| Formula | System | Theory | Remark | Result |
|---|---|---|---|---|
| amorphous In-Ga-Zn-O (In:Ga:Zn = 4:1:1) | In atom (neighbours O at 2.10, 2.11, 2.13 and 2.31 Å; H at 1.82 and 2.29 Å; nearest metal In at 3.17 Å; 1.82 Å from the defect) at an O vacancy holding two H (charge 0; as two H on metals; the missing O was bonded to 3 In and 1 Zn; nearest metals In at 2.1 Å, In at 2.1 Å, In at 2.1 Å, In at 3.3 Å and In at 3.8 Å) | LAK ΔSCF on r2SCAN geometries | not checked against measurements; a learned potential made the glass; includes a lasting rearrangement of the glass | ΔBE(In 3d) relative to the In mean in the defect-free film -0.03 eV |
| a-In2O3 | In atom (neighbours O at 2.08, 2.14, 2.18, 2.22, 2.31 and 2.37 Å; nearest metal In at 3.32 Å), defect-free quenched configuration #1 | HSE06 ΔSCF on r2SCAN geometries | not checked against measurements; a learned potential made the glass | ΔBE(In 3d) relative to the In mean in the defect-free film -0.02 eV |
| zincite (ZnO) | (In_Zn + V_Zn) complex, charge -1, atom: In with 4 O at 1.99 to 2.20 Å, part of the defect | HSE06 ΔSCF on r2SCAN geometries | such values missed their lab check, which had only other elements | In 3d binding energy minus that of indium substituting for zinc in charge state +1 -1.10 eV |
| non-crystalline In-Ga oxide of metal composition In:Ga = 3:1 | In atom (neighbours O at 2.08, 2.16, 2.22, 2.24 and 2.31 Å; H at 1.96 Å; nearest metal In at 3.04 Å; 1.96 Å from the defect) at an O vacancy holding one H (charge +1; as H on metal; the missing O was bonded to 3 In and 1 Ga; nearest metals In at 2.0 Å, In at 2.2 Å, In at 2.3 Å, Ga at 2.9 Å and In at 3.7 Å) | r2SCAN ΔSCF | not checked against measurements; a learned potential made the glass; without the cell's charged background, about 0.2 eV higher per unit of positive charge | ΔBE(In 3d) relative to the In mean in the defect-free film 0.12 eV |
| a-InGaZnO4 | In atom (neighbours O at 1.98, 2.26, 2.35, 2.39 and 2.51 Å; H at 1.79 Å; nearest metal Ga at 3.10 Å; 1.79 Å from the defect) at an O vacancy holding two H (charge +2; as one H on metal and a hydroxyl; the missing O was bonded to 3 In and 1 Zn; nearest metals In at 2.0 Å, In at 2.3 Å, In at 2.4 Å, Zn at 2.4 Å and Zn at 3.0 Å) | r2SCAN ΔSCF | not checked against measurements; a learned potential made the glass; without the cell's charged background, about 0.2 eV higher per unit of positive charge | ΔBE(In 3d) relative to the In mean in the defect-free film 0.46 eV |
| amorphous In-Ga-Zn-O (In:Ga:Zn = 2:1:2) | In atom (with a share of the trapped electrons; neighbours O at 2.12, 2.19, 2.39 and 2.42 Å; nearest metal In at 3.10 Å; 1.85 Å from the defect) at an O vacancy (charge 0; the missing O was bonded to 3 In; nearest metals In at 1.8 Å, In at 1.9 Å, In at 2.5 Å, In at 3.2 Å and Zn at 3.5 Å) | HSE06 ΔSCF on r2SCAN geometries | not checked against measurements; a learned potential made the glass | ΔBE(In 3d) relative to the In mean in the defect-free film -0.55 eV |
| non-crystalline In-Ga oxide of metal composition In:Ga = 1:2 | In atom (with a share of the trapped electrons; neighbours O at 2.14, 2.18 and 2.31 Å; nearest metal Ga at 2.70 Å; 3.66 Å from the defect) at interstitial H (charge -1; as a hydroxyl; nearest metals In at 2.6 Å, In at 2.8 Å, Ga at 2.9 Å, Ga at 3.0 Å and Ga at 3.4 Å) | HSE06 ΔSCF on r2SCAN geometries | not checked against measurements; a learned potential made the glass; metals trap two of the electrons, and in HSE06 such forms are almost never as stable as charge +1; without the cell's charged background, about 0.2 eV higher per unit of positive charge | ΔBE(In 3d) relative to the In mean in the defect-free film 0.29 eV |
| amorphous In-Ga-Zn-O (In:Ga:Zn = 2:1:1) | In atom (neighbours O at 2.10, 2.12, 2.28, 2.32 and 2.34 Å; H at 1.82 Å; nearest metal In at 3.15 Å; 1.81 Å from the defect) at an O vacancy holding one H (charge -1; as H on metal; the missing O was bonded to 3 In and 1 Ga; nearest metals In at 1.8 Å, In at 2.4 Å, Ga at 2.6 Å, In at 3.5 Å and In at 3.6 Å) | HSE06 ΔSCF on r2SCAN geometries | not checked against measurements; a learned potential made the glass; it may ionize in a larger cell; metals trap two of the electrons, and in HSE06 such forms are almost never as stable as charge +1; includes a lasting rearrangement of the glass; without the cell's charged background, about 0.2 eV higher per unit of positive charge | ΔBE(In 3d) relative to the In mean in the defect-free film -0.35 eV |
| non-crystalline In-Zn oxide of metal composition In:Zn = 1:1 | In atom (with a share of the trapped electrons; neighbours O at 2.18, 2.26, 2.26, 2.34 and 2.43 Å; nearest metal In at 2.80 Å; 2.59 Å from the defect) at interstitial H (charge -1; as a hydroxyl; nearest metals In at 2.6 Å, In at 2.6 Å, Zn at 2.7 Å, In at 2.7 Å and Zn at 2.7 Å) | LAK ΔSCF on r2SCAN geometries | not checked against measurements; a learned potential made the glass; the structure isn't a minimum in HSE06; it may ionize in a larger cell; metals trap two of the electrons, and in HSE06 such forms are almost never as stable as charge +1; includes a lasting rearrangement of the glass; without the cell's charged background, about 0.2 eV higher per unit of positive charge | ΔBE(In 3d) relative to the In mean in the defect-free film -0.04 eV |
| amorphous In-Ga-Zn oxide (In:Ga:Zn = 3:1:1) | In atom (with a share of the trapped electrons; neighbours O at 2.13, 2.14, 2.34 and 2.39 Å; nearest metal Ga at 2.68 Å; 1.66 Å from the defect) at an O vacancy (charge 0; the missing O was bonded to 1 In and 2 Ga; nearest metals Ga at 1.6 Å, In at 1.7 Å, Ga at 2.4 Å, Zn at 2.6 Å and In at 3.4 Å) | r2SCAN ΔSCF | not checked against measurements; a learned potential made the glass | ΔBE(In 3d) relative to the In mean in the defect-free film -0.28 eV |
| amorphous In-Ga-Zn-O (In:Ga:Zn = 4:2:3) | In atom (with a share of the trapped electrons; neighbours O at 2.16, 2.18, 2.24, 2.25 and 2.28 Å; nearest metal In at 2.80 Å; 4.8 Å from the defect) at interstitial H (charge -1; as a hydroxyl; nearest metals In at 2.6 Å, In at 2.7 Å, In at 2.8 Å, In at 2.8 Å and Zn at 3.1 Å) | LAK ΔSCF on r2SCAN geometries | not checked against measurements; a learned potential made the glass; it may ionize in a larger cell; metals trap two of the electrons, and in HSE06 such forms are almost never as stable as charge +1; includes a lasting rearrangement of the glass; without the cell's charged background, about 0.2 eV higher per unit of positive charge | ΔBE(In 3d) relative to the In mean in the defect-free film -0.45 eV |
| amorphous In-Ga-Zn-O (In:Ga:Zn = 1:1:2) | In atom (neighbours O at 2.05, 2.14, 2.15, 2.16, 2.29 and 2.48 Å; nearest metal Zn at 2.98 Å), defect-free quenched configuration #5 | HSE06 ΔSCF on r2SCAN geometries | not checked against measurements; a learned potential made the glass | ΔBE(In 3d) relative to the In mean in the defect-free film -0.17 eV |